crystal & space group & theory & remark & result \\
\hline
Ca$_{5}$ZnO$_{6}$ & C2/m, monoclinic & r2SCANh & without LO-TO splitting & highest-frequency Γ mode without LO–TO splitting 506 cm-1 \\
HgAuSeF & P2$_{1}$/m, monoclinic & r2SCAN with the gap of HSE06, with independent particles & - & max. principal RI (λ = 1550 nm) 2.79 \\
Mg$_{6}$SiO$_{8}$ & Fm-3m, cubic & r2SCAN for the defects, against the other code's G0W0 band edges & - & p-type doping limit above the G0W0 VBM 2.92 eV; n-type doping limit below the G0W0 CBM 1.93 eV \\
BaAg$_{8}$Al$_{4}$ & I4/mmm, tetragonal & r²SCAN & - & root-mean-square band velocity at E$_{F}$ 6.80 10⁵ m/s; unscreened plasma frequency along a 4.54 eV; plasma frequency along the b axis 4.54 eV; plasma frequency for light polarized along c 5.31 eV \\
Cu$_{2}$BeGeS$_{4}$ & I-42m, tetragonal & r²SCAN & - & volume per atom 17.1 Å3/atom \\
Hf4C3O & Cmmm & r²SCAN & - & enthalpy of formation -1.56 eV/atom \\
Sn3Te2Se & P-3m1 & G0W0@r2SCAN & - & G0W0/r2SCAN relative band narrowing at E$_{F}$ -10 %; occupied quasiparticle bandwidth from one-shot GW on r2SCAN 8.73 eV; Fermi-level renormalisation factor Z from single-shot GW on r²SCAN 0.761 \\
MgNiIn$_{4}$ & P4/mmm, tetragonal & r2SCAN+rVV10 & - & color coordinate difference a* − b* 1.1 \\
ordered Sr$_{0.5}$Ca$_{0.5}$O & P4/mmm, tetragonal & HSE06 & - & computed energy gap 4.94 eV \\
AgMoO2(AsO4) & P212121 & HSE06 & - & computed energy gap 3.37 eV \\
ScFeCo$_{2}$ & R-3m, rhombohedral & r²SCAN & - & enthalpy of formation -0.23 eV/atom \\
TiW$_{3}$ & Immm, orthorhombic & Eliashberg theory (on r2SCAN's linear response, with PBEsol's spin-orbit correction) & - & Sommerfeld coefficient γ (r2SCAN, SOC-corrected where applicable) 10.13 mJ/(mol K²); anisotropic Eliashberg T$_{c}$ (r2SCAN, with any spin-orbit correction) 0.3 K; λ$_{ep}$ (r2SCAN, with any SOC correction) 0.38; r2SCAN superconducting transition temperature from isotropic Eliashberg theory including any spin-orbit correction 0.2 K; defect-free London length λ$_{L}$ calculated with r2SCAN, including the spin-orbit correction if any 44 nm; ξ$_{0}$ (clean limit, r2SCAN + any SOC correction) 2272 nm \\
Bi2TeSe2 & R3m & HSE06+D3 & - & total magnetic moment per atom 0.00 Bohr magnetons per atom \\
Ag$_{2}$ZnSiSe$_{4}$ & I-4, tetragonal & HSE06 & - & computed minimum direct band gap 1.97 eV; density ρ 5.32 g/cm³; decomposition energy (negative if stable) -4 meV/atom \\
Zn$_{3}$In$_{2}$F$_{8}$ & R-3m, rhombohedral & DD-r2SCANH with spin-orbit coupling & - & computed energy gap 4.80 eV \\
CdBeSe$_{2}$ & Pna2$_{1}$, orthorhombic & r²SCAN & - & electronic dielectric permittivity ε$_{el}$ (r2SCAN meta-GGA) 6.07 \\